Simulation summary

We ran PBEsol on KFeSe2 in C2/c and found that its minimum first-shell coordination distance d_min of Se is 2.308 Å and its maximum distance from Se to its first-shell neighbors is 2.316 Å. We ran r2SCAN on Ba₃SnTa₂O₉ in P3̄m1 and found that its hole conductivity effective mass (directional harmonic mean) is 0.515 m_0.